Relaxed structures from a DFT study of these cases:
- an O vacancy with added H and F near the interface of Al2O3 on GaN(0001)
- an O vacancy near the interface of Al2O3 on GaN(0001)

They can include metastable forms and reference structures, such as a clean host or a free molecule. Learned potentials proposed many of the starting structures, and made any amorphous part.

A periodic cell (Al52FGa75H5N75O78, charge +4), relaxed in r2SCAN:
286
Lattice="11.4785 0 0 -0.4415 11.47 0 -0.3313 -0.3754 23.6772" pbc="T T T"
N 0.796 10.096 0.046
N 8.735 2.47 0.122
N 2.524 4.009 0.08
N 10.951 4.793 0.123
N 7.859 5.503 0.052
N 6.534 0.181 0.239
N 0.333 1.696 0.198
N 4.752 6.266 0.17
N 6.962 8.56 0.162
N 3.903 9.369 0.19
N 1.684 7.066 0.257
N 10.043 7.841 0.298
N 9.152 10.903 0.288
Ga 5.15 1.493 0.675
Ga 2.155 2.202 0.699
Ga 7.344 3.749 0.677
Ga 4.302 4.478 0.748
Ga 2.541 10.634 0.741
Ga 8.294 0.743 0.848
Ga 10.471 3.02 0.766
Ga 1.22 5.249 0.796
Ga 9.574 6.016 0.797
Ga 6.55 6.761 0.773
Ga 3.48 7.58 0.812
Ga 0.34 8.367 0.828
Ga 5.663 9.837 0.822
Ga 10.963 11.345 0.794
Ga 8.682 9.098 0.879
N 5.181 1.444 2.678
N 2.111 2.204 2.683
N 10.501 2.975 2.729
N 7.393 3.731 2.687
N 4.303 4.492 2.722
N 1.229 5.264 2.75
N 6.527 6.789 2.74
N 2.541 10.623 2.716
N 10.953 11.378 2.746
N 8.284 0.696 2.781
N 9.613 6.018 2.756
N 3.437 7.563 2.76
N 0.355 8.331 2.771
N 8.722 9.096 2.809
N 5.646 9.858 2.765
Ga 5.642 3.212 3.342
Ga 6.509 0.184 3.374
Ga 3.432 0.933 3.35
Ga 0.355 1.696 3.364
Ga 8.729 2.483 3.376
Ga 2.548 3.972 3.37
Ga 10.943 4.749 3.389
Ga 7.846 5.497 3.364
Ga 4.765 6.27 3.365
Ga 1.673 7.042 3.396
Ga 10.06 7.804 3.388
Ga 6.959 8.57 3.407
Ga 3.872 9.355 3.376
Ga 0.796 10.111 3.402
Ga 9.18 10.886 3.4
N 6.513 0.18 5.324
N 3.419 0.935 5.317
N 0.346 1.692 5.329
N 8.734 2.466 5.334
N 5.637 3.222 5.31
N 2.536 3.981 5.345
N 10.938 4.749 5.348
N 7.845 5.514 5.315
N 4.754 6.285 5.327
N 10.055 7.807 5.339
N 3.864 9.356 5.331
N 0.779 10.105 5.347
N 9.177 10.882 5.349
N 1.657 7.04 5.352
N 6.96 8.59 5.351
Ga 4.313 4.499 5.939
Ga 11.379 -0.087 5.994
Ga 8.277 0.68 5.977
Ga 5.181 1.443 5.96
Ga 2.096 2.194 5.984
Ga 10.498 2.963 5.982
Ga 7.402 3.739 5.961
Ga 1.211 5.264 5.989
Ga 9.601 6.029 5.971
Ga 6.529 6.8 5.953
Ga 3.423 7.571 5.955
Ga 0.33 8.326 5.987
Ga 8.737 9.095 5.98
Ga 5.629 9.874 5.973
Ga 2.535 10.627 5.981
N -0.085 -0.105 7.945
N 8.278 0.659 7.931
N 5.172 1.439 7.907
N 10.511 2.946 7.939
N 7.411 3.734 7.911
N 4.31 4.505 7.917
N 9.599 6.019 7.919
N 6.541 6.813 7.895
N 3.416 7.573 7.908
N 0.331 8.312 7.938
N 8.758 9.085 7.926
N 5.626 9.883 7.923
N 2.523 10.624 7.931
N 2.094 2.197 7.979
N 1.208 5.253 7.995
Ga 8.735 2.437 8.549
Ga 5.648 3.206 8.516
Ga 2.559 3.978 8.467
Ga 4.777 6.316 8.475
Ga 6.977 8.616 8.529
Ga 3.862 9.366 8.54
Ga 6.504 0.197 8.6
Ga 3.435 0.911 8.595
Ga 0.321 1.652 8.623
Ga 10.875 4.736 8.583
Ga 7.839 5.524 8.566
Ga 1.658 7.069 8.559
Ga 10.055 7.784 8.598
Ga 0.777 10.078 8.62
Ga 9.185 10.868 8.589
N 5.654 3.223 10.446
N 4.796 6.362 10.406
N 8.749 2.43 10.481
N 7.798 5.528 10.527
N 10.06 7.745 10.547
N 6.985 8.672 10.456
N 3.849 9.36 10.494
N 9.2 10.874 10.529
N 6.457 0.254 10.565
N 3.412 0.891 10.553
N 0.306 1.605 10.604
N 10.839 4.735 10.554
N 1.674 7.054 10.55
N 0.79 10.018 10.577
N 2.62 4 10.695
Ga 7.426 3.703 11.047
Ga 4.52 4.605 11.043
Ga 1.116 5.299 11.002
Ga 3.46 7.577 10.975
Ga 6.533 6.89 11.095
Ga 8.764 9.105 11.118
Ga 5.631 9.911 11.102
Ga 8.274 0.659 11.206
Ga 5.11 1.535 11.244
Ga 2.06 2.055 11.179
Ga 10.471 2.915 11.161
Ga 2.524 10.574 11.226
Ga 9.51 6.026 11.301
Ga 0.308 8.26 11.283
Ga -0.544 11.244 11.316
H 2.57 3.979 11.734
H 8.342 0.586 12.736
O 1.147 5.053 12.833
O 7.355 3.313 12.864
O 4.92 4.852 12.853
F 3.849 7.402 12.892
O 6.575 7.393 12.855
O 9.073 8.953 12.934
O 5.274 9.908 12.9
O 4.632 2.123 13.022
O 1.851 2.477 12.972
O 10.433 3.001 13.079
O 9.03 6.117 13.142
O -0.249 10.701 13.093
O 2.552 10.802 13.09
O 0.236 7.848 13.163
Al 5.705 3.383 13.721
Al 8.155 7.66 13.699
Al 0.544 3.6 13.81
Al 8.783 2.888 13.886
Al 5.374 8.362 13.912
Al 0.852 6.39 13.974
Al 4.132 10.83 13.996
Al 10.568 9.198 14.102
Al 4.082 5.745 14.164
Al 1.129 11.134 14.313
Al 2.992 2.409 14.375
O 8.671 1.333 14.754
O -0.261 5.198 14.824
O 2.456 6.245 14.767
O 4.112 3.946 14.948
Al 9.35 5.726 14.937
O 6.979 8.619 14.885
O 5.575 0.45 14.954
O 5.107 6.846 15.05
O 4.242 9.362 15.005
O 3.123 0.754 15.147
O 9.652 7.626 15.101
O 0.451 0.795 15.171
O 6.601 2.992 15.236
O 8.961 4.011 15.174
O 0.715 9.617 15.228
O 9.456 10.259 15.227
O 1.489 3.127 15.289
Al 10.176 0.517 15.39
Al 7.044 1.161 15.579
O 7.536 5.946 15.639
Al 7.987 9.643 15.97
Al 6.531 7.311 16.182
Al 7.457 4.228 16.292
Al 4.534 0.851 16.471
Al 2.411 6.549 16.526
Al 0.698 2.029 16.602
Al -0.13 5.12 16.643
O 7.269 11.096 16.564
Al 4.342 4.044 16.742
Al 4.08 9.169 16.714
O 10.373 1.526 16.813
O 0.709 6.623 16.803
O 9.737 5.82 16.94
O 2.597 8.248 16.883
Al 0.962 9.084 16.893
Al 9.633 7.609 17.052
O 7.977 8.263 17.099
O 6.161 1.441 17.182
O 3.837 2.417 17.181
O 5.925 4.584 17.368
O 3.201 5.262 17.428
O 5.331 8.044 17.367
O 10.745 8.939 17.434
O 0.132 3.621 17.48
O 3.991 10.784 17.456
O 8.502 3.829 17.767
Al 9.533 2.454 18.019
Al 7.145 0.371 18.078
O 1.579 1.425 18.095
O 1.545 9.87 18.471
Al 9.062 5.362 18.699
O 8.498 1.188 18.754
Al 3.265 2.317 18.876
O 9.696 7.205 18.985
Al 5.071 7.688 19.089
Al 10.289 9.366 19.109
Al 1.55 0.001 19.196
Al 5.887 4.652 19.201
O 5.913 10.806 19.257
O -0.618 11.075 19.291
Al 0.325 3.493 19.365
O 2.154 3.685 19.37
O 10.712 4.966 19.445
Al 2.915 5.342 19.389
O 4.64 6.022 19.448
O 1.652 6.661 19.434
O 3.748 8.836 19.431
O 8.697 10.144 19.394
Al 4.102 10.678 19.372
O 10.569 2.23 19.468
O 3.406 0.629 19.599
O 4.805 3.268 19.632
Al 1.936 8.466 19.644
Al 9.873 0.536 19.691
O 7.533 5.212 19.707
Al -0.208 6.683 19.821
Al 7.12 9.703 19.878
O 6.504 8.108 19.95
O 0.098 8.527 20.08
O 1.584 -0.266 21.138
O 0.532 3.622 21.311
O 3.026 5.16 21.314
O 3.98 10.64 21.336
O 9.333 0.658 21.425
O 6.715 2.076 21.366
Al 5.22 2.94 21.5
O 5.799 4.764 21.531
O 2.032 8.655 21.472
O 3.422 2.299 21.585
O 8.953 3.864 21.588
Al 7.598 5.138 21.625
O 10.779 6.327 21.562
Al 3.168 0.475 21.664
O 8.016 6.924 21.742
O 7.237 9.772 21.653
Al 2.234 3.646 21.843
O 4.83 7.652 21.755
O 10.031 9.278 21.768
Al 0.474 9.604 21.756
Al 8.339 2.145 21.897
Al 10.605 4.524 21.896
Al 6.631 8.079 21.882
Al 4.477 5.903 21.965
Al 3.66 9.014 21.996
Al 9.626 7.539 22.138
Al 8.765 10.494 22.133
H 6.232 -0.218 22.893
H -0.018 1.302 22.853
H 1.35 6.716 22.912
N 3.09 0.517 23.664
N 5.262 2.87 23.671

A periodic cell (Al52FGa75H5N75O78, charge +2), relaxed in r2SCAN:
286
Lattice="11.4785 0 0 -0.4415 11.47 0 -0.3313 -0.3754 23.6772" pbc="T T T"
N 7.86 5.502 0.043
N 0.798 10.096 0.045
N 8.74 2.464 0.12
N 2.525 4.011 0.093
N 10.957 4.79 0.14
N 6.539 0.178 0.242
N 0.339 1.695 0.205
N 4.751 6.269 0.174
N 6.963 8.56 0.159
N 3.905 9.37 0.198
N 1.685 7.066 0.264
N 10.048 7.838 0.296
N 9.158 10.897 0.292
Ga 5.161 1.492 0.68
Ga 2.16 2.2 0.712
Ga 7.354 3.743 0.679
Ga 10.474 3.012 0.777
Ga 4.314 4.472 0.757
Ga 1.227 5.248 0.814
Ga 9.575 6.011 0.805
Ga 6.557 6.756 0.776
Ga 3.484 7.577 0.823
Ga 0.344 8.364 0.835
Ga 5.67 9.834 0.832
Ga 2.547 10.633 0.752
Ga 10.968 11.343 0.804
Ga 8.3 0.737 0.855
Ga 8.685 9.091 0.886
N 5.183 1.447 2.679
N 2.111 2.208 2.692
N 10.499 2.976 2.735
N 7.393 3.733 2.687
N 4.305 4.495 2.731
N 6.528 6.792 2.743
N 2.54 10.627 2.722
N 8.285 0.696 2.786
N 1.227 5.267 2.763
N 9.609 6.02 2.76
N 3.436 7.567 2.768
N 0.353 8.335 2.776
N 8.72 9.096 2.813
N 5.646 9.86 2.772
N 10.952 11.379 2.751
Ga 3.432 0.94 3.346
Ga 5.64 3.219 3.337
Ga 6.506 0.189 3.369
Ga 0.35 1.701 3.36
Ga 8.722 2.487 3.372
Ga 2.548 3.98 3.367
Ga 10.936 4.754 3.385
Ga 7.837 5.502 3.36
Ga 4.762 6.278 3.36
Ga 1.67 7.051 3.393
Ga 10.054 7.808 3.386
Ga 6.954 8.575 3.405
Ga 3.869 9.363 3.373
Ga 0.794 10.117 3.401
Ga 9.175 10.889 3.398
N 6.512 0.182 5.327
N 3.421 0.936 5.321
N 0.343 1.692 5.332
N 8.732 2.467 5.339
N 5.639 3.223 5.314
N 7.843 5.516 5.321
N 4.755 6.29 5.331
N 10.054 7.809 5.344
N 3.863 9.358 5.337
N 2.537 3.984 5.355
N 10.934 4.75 5.352
N 1.657 7.045 5.356
N 6.96 8.592 5.357
N 0.779 10.107 5.352
N 9.175 10.883 5.354
Ga 4.323 4.501 5.921
Ga 6.533 6.8 5.944
Ga 3.427 7.572 5.945
Ga 11.38 -0.089 5.985
Ga 8.279 0.678 5.967
Ga 5.186 1.442 5.952
Ga 2.097 2.188 5.965
Ga 10.498 2.961 5.971
Ga 7.406 3.738 5.953
Ga 1.208 5.267 5.968
Ga 9.601 6.028 5.961
Ga 0.33 8.326 5.977
Ga 8.739 9.093 5.971
Ga 5.632 9.874 5.963
Ga 2.537 10.626 5.972
N -0.088 -0.103 7.947
N 8.275 0.662 7.934
N 5.17 1.443 7.912
N 10.508 2.948 7.94
N 7.408 3.737 7.916
N 4.313 4.51 7.916
N 9.598 6.021 7.921
N 6.54 6.817 7.899
N 3.415 7.576 7.912
N 0.329 8.314 7.94
N 8.756 9.087 7.929
N 5.625 9.886 7.927
N 2.522 10.628 7.934
N 2.091 2.196 7.979
N 1.202 5.259 7.994
Ga 2.555 3.984 8.398
Ga 8.73 2.44 8.539
Ga 5.645 3.209 8.509
Ga 4.775 6.322 8.465
Ga 1.656 7.074 8.548
Ga 6.974 8.621 8.518
Ga 3.86 9.373 8.53
Ga 6.501 0.201 8.59
Ga 3.432 0.915 8.586
Ga 0.316 1.656 8.612
Ga 10.87 4.738 8.571
Ga 7.835 5.528 8.555
Ga 10.051 7.788 8.586
Ga 0.774 10.083 8.607
Ga 9.18 10.872 8.578
N 5.651 3.225 10.449
N 4.793 6.362 10.407
N 8.745 2.435 10.481
N 7.797 5.53 10.528
N 10.058 7.747 10.546
N 6.983 8.674 10.457
N 3.847 9.363 10.495
N 9.196 10.878 10.528
N 6.452 0.257 10.568
N 3.407 0.896 10.556
N 0.306 1.609 10.605
N 10.839 4.735 10.553
N 1.672 7.05 10.553
N 0.788 10.019 10.576
N 2.622 3.997 10.743
Ga 7.424 3.705 11.041
Ga 4.513 4.605 11.035
Ga 1.121 5.29 10.994
Ga 3.458 7.579 10.963
Ga 6.532 6.892 11.084
Ga 8.764 9.107 11.106
Ga 5.629 9.912 11.094
Ga 8.273 0.66 11.198
Ga 5.106 1.536 11.238
Ga 2.061 2.073 11.172
Ga 10.469 2.916 11.151
Ga 2.522 10.579 11.216
Ga 9.51 6.026 11.29
Ga 0.307 8.259 11.272
Ga -0.544 11.246 11.302
H 2.578 4.002 11.78
H 8.335 0.604 12.731
O 1.133 5.046 12.836
O 7.349 3.319 12.865
O 4.91 4.852 12.857
F 3.85 7.404 12.897
O 6.571 7.387 12.853
O 9.069 8.953 12.93
O 5.274 9.904 12.9
O 4.624 2.127 13.031
O 1.841 2.459 12.981
O 10.429 2.997 13.08
O 9.03 6.117 13.143
O -0.253 10.698 13.088
O 2.553 10.801 13.091
O 0.232 7.847 13.166
Al 5.7 3.388 13.72
Al 8.152 7.658 13.689
Al 0.542 3.587 13.809
Al 8.778 2.886 13.88
Al 5.369 8.354 13.906
Al 0.841 6.383 13.97
Al 4.133 10.822 13.994
Al 10.565 9.197 14.091
Al 4.073 5.745 14.167
Al 1.125 11.138 14.3
Al 2.995 2.406 14.372
O 8.666 1.335 14.759
O -0.269 5.197 14.831
O 2.444 6.245 14.769
Al 9.343 5.725 14.938
O 6.977 8.614 14.882
O 5.571 0.447 14.955
O 4.111 3.95 14.956
O 5.102 6.843 15.05
O 4.242 9.356 15.007
O 9.652 7.626 15.1
O 0.444 0.8 15.153
O 3.118 0.756 15.155
O 6.594 2.99 15.239
O 8.954 4.008 15.172
O 0.714 9.629 15.229
O 9.453 10.255 15.221
O 1.488 3.127 15.294
Al 10.171 0.512 15.381
Al 7.039 1.159 15.58
O 7.527 5.938 15.637
Al 7.985 9.637 15.967
Al 6.528 7.308 16.18
Al 7.456 4.222 16.3
Al 4.529 0.849 16.476
Al 2.396 6.541 16.531
Al 0.698 2.014 16.599
O 7.266 11.09 16.559
Al -0.149 5.104 16.651
Al 4.073 9.162 16.719
O 10.375 1.494 16.817
Al 4.349 4.043 16.751
O 0.702 6.591 16.833
O 9.721 5.821 16.933
O 2.581 8.247 16.872
Al 0.963 9.112 16.897
Al 9.637 7.609 17.054
O 7.976 8.257 17.093
O 6.162 1.433 17.184
O 3.842 2.415 17.189
O 5.932 4.574 17.384
O 3.21 5.265 17.422
O 5.33 8.038 17.364
O 10.748 8.943 17.433
O 0.094 3.59 17.47
O 3.991 10.779 17.452
O 8.513 3.822 17.764
Al 9.561 2.456 18.015
Al 7.156 0.369 18.079
O 1.575 1.41 18.083
O 1.55 9.876 18.472
O 8.51 1.191 18.743
Al 9.062 5.361 18.701
Al 3.287 2.325 18.895
O 9.7 7.212 18.978
Al 5.073 7.687 19.093
Al 10.287 9.357 19.119
Al 1.553 0.004 19.204
Al 5.891 4.65 19.233
O 2.149 3.688 19.337
O 5.915 10.807 19.256
O -0.617 11.067 19.3
Al 0.329 3.497 19.372
O 10.729 4.977 19.4
Al 2.924 5.336 19.398
O 4.643 6.022 19.437
O 1.668 6.66 19.439
O 3.748 8.838 19.406
O 8.691 10.142 19.363
Al 4.102 10.678 19.379
O 10.581 2.225 19.474
O 3.41 0.629 19.589
O 4.799 3.27 19.639
Al 1.941 8.466 19.648
Al 9.874 0.532 19.691
O 7.545 5.21 19.71
Al -0.199 6.68 19.816
O 6.508 8.109 19.945
Al 7.123 9.703 19.881
O 0.108 8.518 20.071
O 1.59 -0.265 21.136
O 6.733 2.096 21.34
O 0.541 3.644 21.304
O 3.037 5.148 21.311
O 3.976 10.635 21.33
O 9.331 0.649 21.417
Al 5.232 2.937 21.547
O 5.802 4.773 21.514
O 10.774 6.317 21.548
O 2.039 8.661 21.468
O 3.413 2.298 21.576
O 8.97 3.864 21.586
O 7.247 9.772 21.648
Al 3.168 0.475 21.692
Al 7.607 5.138 21.656
O 8.021 6.929 21.732
O 4.828 7.653 21.741
O 10.034 9.276 21.747
Al 0.48 9.608 21.774
Al 8.344 2.145 21.909
Al 2.236 3.649 21.879
Al 10.613 4.521 21.938
Al 6.634 8.08 21.898
Al 4.477 5.904 21.987
Al 3.662 9.015 22.021
Al 9.63 7.535 22.146
Al 8.772 10.493 22.15
H 6.243 -0.225 22.897
H -0.013 1.299 22.86
H 1.353 6.712 22.92
N 3.093 0.518 23.666
N 5.263 2.872 23.66

A periodic cell (Al52FGa75H5N75O78, charge +2), relaxed in r2SCAN:
286
Lattice="11.4785 0 0 -0.4415 11.47 0 -0.3313 -0.3754 23.6772" pbc="T T T"
N 7.853 5.498 0.04
N 0.792 10.091 0.045
N 8.733 2.459 0.118
N 2.52 4.006 0.093
N 10.95 4.786 0.138
N 6.534 0.173 0.238
N 0.332 1.689 0.199
N 4.746 6.265 0.169
N 6.956 8.556 0.155
N 3.899 9.365 0.195
N 1.679 7.062 0.258
N 10.041 7.834 0.294
N 9.152 10.892 0.292
Ga 5.156 1.485 0.68
Ga 2.154 2.194 0.711
Ga 7.348 3.738 0.68
Ga 10.469 3.007 0.777
Ga 4.31 4.468 0.755
Ga 1.221 5.244 0.812
Ga 9.569 6.006 0.806
Ga 6.55 6.752 0.776
Ga 3.478 7.572 0.822
Ga 0.338 8.358 0.836
Ga 5.664 9.83 0.832
Ga 2.542 10.627 0.755
Ga 10.962 11.339 0.805
Ga 8.294 0.733 0.856
Ga 8.679 9.086 0.889
N 5.181 1.442 2.672
N 2.109 2.2 2.681
N 10.497 2.97 2.73
N 7.391 3.729 2.683
N 4.305 4.49 2.72
N 6.526 6.787 2.739
N 2.538 10.621 2.719
N 10.949 11.374 2.747
N 8.282 0.692 2.785
N 1.224 5.263 2.754
N 9.606 6.015 2.759
N 3.435 7.563 2.762
N 0.349 8.33 2.774
N 8.717 9.091 2.814
N 5.643 9.855 2.77
Ga 3.429 0.935 3.345
Ga 5.636 3.214 3.334
Ga 6.502 0.185 3.37
Ga 0.351 1.696 3.358
Ga 8.72 2.483 3.371
Ga 2.547 3.974 3.359
Ga 10.936 4.749 3.383
Ga 7.835 5.498 3.361
Ga 4.758 6.272 3.358
Ga 1.67 7.045 3.39
Ga 10.053 7.803 3.387
Ga 6.95 8.569 3.405
Ga 3.866 9.356 3.375
Ga 0.792 10.113 3.4
Ga 9.173 10.885 3.397
N 6.511 0.177 5.327
N 3.422 0.932 5.312
N 0.346 1.686 5.322
N 8.731 2.462 5.335
N 5.639 3.217 5.304
N 2.541 3.976 5.325
N 10.938 4.744 5.345
N 7.843 5.511 5.324
N 4.754 6.285 5.322
N 1.662 7.039 5.345
N 10.056 7.804 5.347
N 3.863 9.353 5.337
N 0.78 10.104 5.35
N 6.958 8.587 5.356
N 9.177 10.88 5.352
Ga 7.399 3.729 5.947
Ga 4.314 4.492 5.923
Ga 6.525 6.794 5.941
Ga 3.428 7.564 5.947
Ga 11.383 -0.09 5.985
Ga 8.278 0.674 5.964
Ga 5.182 1.44 5.95
Ga 2.101 2.194 5.969
Ga 10.503 2.952 5.96
Ga 1.225 5.254 5.965
Ga 9.607 6.019 5.955
Ga 0.342 8.32 5.969
Ga 8.737 9.092 5.964
Ga 5.63 9.869 5.962
Ga 2.539 10.627 5.971
N -0.085 -0.108 7.95
N 8.276 0.659 7.932
N 5.17 1.44 7.91
N 2.095 2.192 7.943
N 10.514 2.936 7.929
N 7.406 3.729 7.914
N 4.318 4.503 7.882
N 1.221 5.25 7.948
N 9.607 6.013 7.928
N 6.536 6.813 7.9
N 3.419 7.568 7.917
N 0.346 8.31 7.932
N 8.752 9.09 7.926
N 5.627 9.881 7.927
N 2.527 10.626 7.933
Ga 8.737 2.439 8.524
Ga 5.628 3.216 8.504
Ga 2.571 3.972 8.527
Ga 10.921 4.723 8.527
Ga 7.828 5.521 8.52
Ga 4.769 6.293 8.469
Ga 1.658 7.044 8.543
Ga 10.064 7.801 8.538
Ga 6.971 8.615 8.514
Ga 3.858 9.367 8.526
Ga 6.498 0.2 8.581
Ga 3.42 0.925 8.582
Ga 0.343 1.656 8.606
Ga 0.784 10.079 8.602
Ga 9.184 10.876 8.576
N 4.784 6.326 10.419
N 8.743 2.44 10.473
N 5.628 3.237 10.455
N 2.608 3.974 10.499
N 10.904 4.713 10.524
N 7.808 5.529 10.524
N 10.076 7.768 10.515
N 6.982 8.66 10.46
N 3.844 9.366 10.496
N 9.201 10.879 10.537
N 6.455 0.25 10.563
N 3.393 0.916 10.557
N 0.335 1.622 10.607
N 1.678 7.016 10.563
N 0.794 10.01 10.575
Ga 3.46 7.572 10.941
Ga 7.4 3.691 11.002
Ga 1.237 5.199 11.014
Ga 9.582 6.01 11.025
Ga 10.478 2.906 11.131
Ga 4.377 4.556 11.055
Ga 6.51 6.881 11.077
Ga 8.763 9.104 11.091
Ga 5.625 9.907 11.083
Ga 8.273 0.663 11.182
Ga 5.099 1.532 11.217
Ga 2.103 2.207 11.162
Ga 2.521 10.605 11.209
Ga 0.337 8.241 11.258
Ga -0.519 11.266 11.286
H 8.307 0.679 12.72
O 7.393 3.475 12.879
O 4.886 4.85 12.86
O 1.121 5.021 12.851
F 3.864 7.409 12.905
O 6.592 7.352 12.87
O 9.085 8.911 12.915
O 5.293 9.873 12.899
O 4.66 2.116 13.025
O 1.84 2.437 12.994
H 8.152 5.383 13.024
O 10.421 2.996 13.076
O -0.249 10.702 13.081
O 2.563 10.795 13.098
O 8.886 6.008 13.188
O 0.197 7.826 13.164
Al 5.693 3.402 13.704
Al 8.127 7.713 13.748
Al 0.553 3.552 13.785
Al 8.787 2.87 13.889
Al 5.343 8.317 13.899
Al 0.824 6.363 13.96
Al 4.148 10.787 13.977
Al 10.582 9.217 14.06
Al 4.045 5.726 14.17
Al 1.131 11.154 14.294
Al 2.983 2.417 14.378
O 8.653 1.319 14.759
O -0.31 5.226 14.843
O 2.424 6.249 14.772
O 6.949 8.611 14.902
O 5.551 0.419 14.958
O 4.089 3.941 14.966
O 4.232 9.331 15.004
O 0.426 0.795 15.149
Al 9.32 5.714 15.083
O 5.092 6.815 15.054
O 9.576 7.582 15.078
O 3.089 0.776 15.17
O 6.581 2.97 15.218
O 8.932 3.99 15.193
O 0.698 9.633 15.222
O 9.433 10.232 15.207
O 1.459 3.136 15.305
Al 10.159 0.492 15.383
Al 7.019 1.141 15.573
O 7.499 5.907 15.692
Al 7.971 9.631 15.988
Al 6.497 7.291 16.198
Al 7.416 4.178 16.328
Al 4.504 0.843 16.472
Al 2.384 6.545 16.534
Al 0.683 2.001 16.598
O 7.258 11.088 16.566
Al -0.131 5.088 16.656
Al 4.057 9.159 16.718
O 10.361 1.467 16.823
Al 4.321 4.035 16.761
O 0.696 6.58 16.865
O 2.561 8.252 16.866
Al 0.946 9.119 16.894
O 9.726 5.812 16.95
Al 9.613 7.601 17.105
O 7.957 8.246 17.104
O 6.149 1.431 17.174
O 3.826 2.407 17.201
O 5.908 4.54 17.4
O 3.195 5.267 17.423
O 5.306 8.028 17.369
O 10.726 8.939 17.431
O 3.978 10.775 17.45
O 0.057 3.569 17.476
O 8.502 3.811 17.774
Al 9.565 2.452 18.014
Al 7.142 0.377 18.083
O 1.557 1.404 18.085
O 1.529 9.875 18.469
O 8.499 1.194 18.743
Al 9.049 5.339 18.723
Al 3.281 2.321 18.909
O 9.682 7.194 18.983
Al 5.056 7.682 19.104
Al 10.284 9.37 19.127
Al 1.544 0.004 19.208
O 2.137 3.685 19.329
Al 5.874 4.638 19.254
O 5.904 10.807 19.253
O -0.627 11.071 19.306
Al 0.319 3.485 19.383
O 10.723 4.968 19.404
Al 2.91 5.333 19.404
O 4.63 6.015 19.437
O 1.659 6.656 19.448
O 3.732 8.836 19.401
O 8.68 10.139 19.351
Al 4.091 10.675 19.38
O 10.57 2.218 19.483
O 3.396 0.621 19.585
O 4.785 3.257 19.649
Al 1.927 8.464 19.648
Al 9.859 0.531 19.694
O 7.531 5.202 19.715
Al -0.207 6.673 19.819
O 6.499 8.108 19.939
Al 7.114 9.701 19.878
O 0.095 8.509 20.063
O 1.58 -0.269 21.137
O 6.726 2.092 21.335
O 0.534 3.639 21.305
O 3.028 5.14 21.311
O 3.967 10.629 21.326
O 9.319 0.642 21.417
O 5.792 4.768 21.506
O 10.764 6.313 21.547
O 2.028 8.66 21.465
O 3.399 2.289 21.572
Al 5.223 2.927 21.559
O 8.963 3.86 21.583
O 7.241 9.767 21.644
Al 3.157 0.468 21.699
Al 7.598 5.133 21.666
O 8.013 6.925 21.728
O 4.818 7.649 21.73
O 10.026 9.273 21.739
Al 0.473 9.607 21.782
Al 8.336 2.141 21.91
Al 2.228 3.642 21.886
Al 10.605 4.516 21.941
Al 6.626 8.077 21.897
Al 4.468 5.899 21.986
Al 3.652 9.01 22.021
Al 9.622 7.531 22.146
Al 8.763 10.488 22.154
H 6.24 -0.231 22.894
H -0.021 1.293 22.855
H 1.347 6.71 22.915
N 3.088 0.511 23.664
N 5.257 2.866 23.653
